Simulation summary

compound	symmetry	case	method	remark	result
pair of neutral Li and V atoms in vacuum	-	most stable electronic state found, E = 0 for the dissociated atoms	scalar-relativistic CCSD(T)	not checked against measurements	interaction energy (1.3 Å apart) 5.405 eV; interaction energy (1.4 Å apart) 3.882 eV; interaction energy (1.5 Å apart) 2.588 eV
3-layer stack of GaSe in AbbA BccB CbbC stacking	-	anion positions in capital letters, lowest atomic plane first	HSE06 on r2SCAN+rVV10 geometries	not checked against measurements	share of the conduction band minimum on layer 2 from the bottom 41 %; share of the conduction band minimum on layer 3 from the bottom 28 %
gas-phase ion-pair formation e⁻ + ZnH(tBu) → ZnH⁻ + tBu⁺ + e⁻	-	-	ωB97M-V//ωB97X-D3(BJ)	not checked against measurements; unsure, as CCSD(T) disagrees	thermochemical threshold energy at 0 K 8.31 eV
bare Ru(0001)	-	O atom (bonded to H and C, and to Ru of the surface) of intact adsorbed CF3COOH, coverage 0.99 per nm²	r2SCAN ΔSCF on r2SCAN+rVV10 geometries	not checked against measurements	core-level O 1s binding-energy shift (relative to O bonded to H and C in gaseous CF3COOH, after adding the adsorbate-free surface's work function) -3.81 eV; initial-state part of the O 1s shift (relative to O bonded to H and C in gaseous CF3COOH, after adding the adsorbate-free surface's work function) -0.28 eV; final-state (screening) part of the O 1s shift (relative to O bonded to H and C in gaseous CF3COOH, after adding the adsorbate-free surface's work function) -3.53 eV
alpha-cristobalite SiO2 (101) surface, single silanol coverage 4.9 /nm²	-	reaction Hf-O-H* + AlMe3 → Hf-O-AlMe2* + CH4 (next cycle's ligand exchange; following O-H* + HfCl4 → O-HfCl3* + HCl and then O-HfCl3* + H2O → O-HfCl2(OH)* + HCl and then O-HfCl2(OH)* + H2O → O-HfCl(OH)2* + HCl and then O-HfCl(OH)2* + H2O → O-Hf(OH)3* + HCl; the grafted Hf is bonded to one O and one OH of the surface), in-plane supercell area 1.63 nm²	rev-vdW-DF2//r2SCAN+rVV10	r2SCAN+rVV10 missed its lab check on barriers	activation barrier (from the adsorbed state) 0.62 eV; transition-state energy (relative to the separated reactants) -0.72 eV; reverse barrier (from the adsorbed products) 1.44 eV; overall barrier (largest rise from any state to a later one, desorption included) 0.62 eV
interstitial H2 molecule in a-InGaZnO of composition In:Ga:Zn = 2:2:1	-	mean of void-adjacent sites	HSE06 + transition-state theory with r2SCAN prefactors	a learned potential made the glass; not checked against measurements	log10 of the lowest-barrier hop's rate per second (charge 0, from H2 to one H on metal and a hydroxyl, at 100 °C) 3.6; log10 of the lowest-barrier hop's rate per second (charge 0, from H2 to one H on metal and a hydroxyl, at 250 °C) 6.0; log10 of the lowest-barrier hop's rate per second (charge 0, from H2 to one H on metal and a hydroxyl, at 400 °C) 7.4
clean TiN(100)	-	reaction [C2H3O2]* + Mo(NtBu)2(NMe2)2 → NMe2* + [C2H3O2]Mo(NtBu)2(NMe2)* (Mo(NtBu)2(NMe2)2 = bis(tert-butylimido)bis(dimethylamido)molybdenum) at a full inhibitor layer of acetic acid (bound by AcOH → C2H3O2* + ½ H2; 5.6 per nm²), in-plane cell area 1.78 nm²	r2SCAN+rVV10	not checked against measurements; from a constrained structure, not a true saddle	transition-state energy (relative to the separated reactants) 3.30 eV
the gas-phase reaction HfCpCl3 + SiH(NH2)3 → HfHCpCl2 + SiCl(NH2)3	-	second reactant: a molecular model of a hydride on nitride; surface modeled: silicon nitride	ωB97M-V//ωB97X-D3(BJ)	not checked against measurements; the saddle lies below the separated products; another of the model's groups binds in the highest saddle, which may lie too low	activation enthalpy at 298 K (from separated reactants, singlet path) 6.9 kJ/mol
amorphous In-Zn-O with In:Zn = 1:1	-	Zn atom (neighbours O at 1.94, 1.97 and 2.11 Å; H at 1.77 and 1.79 Å; nearest metal In at 2.87 Å; 1.77 Å from the defect) at an O vacancy holding two H (charge 0; as two H on metals; the missing O was bonded to 3 In and 1 Zn; nearest metals Zn at 1.9 Å, In at 2.1 Å, In at 2.2 Å, In at 2.7 Å and Zn at 3.2 Å)	HSE06 on r2SCAN geometries	such values missed their lab check; a learned potential made the glass	quadrupole coupling C_Q of ⁶⁷Zn 24.4 MHz; field-gradient asymmetry η 0.25
GaAs	F-43m, #216	ordered substitutional alloy with Ge occupying 1/8 of the Ga sites, neutral Ga7GeAs8 supercell, space group F-43m, uniaxial tension along [111], all other stress components relaxed	r²SCAN	-	transverse strain (along [1-10], at 1% tensile strain) -0.3 %; transverse strain (along [1-10], at 2.5% tensile strain) -0.6 %; transverse strain (along [1-10], at 5% tensile strain) -1.1 %; transverse strain (along [1-10], at 7.5% tensile strain) -1.5 %; transverse strain (along [1-10], at 10% tensile strain) -1.8 %; transverse strain (along [1-10], at 12.5% tensile strain) -2.0 %
clean W(110)	-	reaction Hf(MeCp)2Me(OMe) → Hf(MeCp)2(OMe)* + Me* (Hf(MeCp)2Me(OMe) = methoxo(methyl)bis(methylcyclopentadienyl)hafnium), in-plane cell area 1.13 nm²	optB88-vdW//r2SCAN+rVV10	r2SCAN+rVV10 missed its lab check on barriers; a lower path may exist; crowded by its periodic images; the adsorbed molecule has a nearly broken bond; the saddle may be that of another motion	activation barrier (from the adsorbed state) 0.02 eV
SiH2Cl on the silicon-terminated (021) surface of C49-phase TiSi2 (lattice parameters a < c < b)	-	-	rev-vdW-DF2	-	net Bader charge on the adsorbate -0.25 e; work function change on adsorption (one adsorbate per 1.36 nm²) -0.04 eV; highest harmonic wavenumber of the adsorbate 2173 cm-1
SiCl3N(CH3)2* dissociation to N(CH3)2* + SiCl3* on TaSi2(10-12)-Si	-	-	optB88-vdW//rev-vdW-DF2	the same calculation in rev-vdW-DF2 missed its lab check	activation barrier from the adsorbed reactant 1.26 eV; energy of the transition state relative to the gas-phase reactant 0.41 eV
BF adsorbed on the Pt(111) surface	-	-	rev-vdW-DF2	-	shortest bond from adsorbate B to surface Pt 2.11 Å; B-F bond length within the adsorbate 1.31 Å
gaseous V(OH)2⁻	-	triplet, anion of: dihydroxovanadium	ωB97X-D3(BJ)	a ground state's spin is unsure	zero-point energy 0.644 eV; highest harmonic wavenumber 4052 cm-1
a shorted capacitor of tetragonal (P4mm) PbTiO3 (001) between Pd(001) electrodes	-	16 cation planes thick, ending in TiO2 below and PbO above, fcc Pd strained to fit the film, abrupt single-domain model, polarized away from the top interface, planes counted from the interface that the polarization points away from	r2SCAN+rVV10	not checked against measurements	out-of-plane polar cation-anion offset in cation plane 13 0.21 Å; out-of-plane polar cation-anion offset in cation plane 14 0.18 Å; out-of-plane polar cation-anion offset in cation plane 15 0.22 Å; out-of-plane polar cation-anion offset in cation plane 16 0.19 Å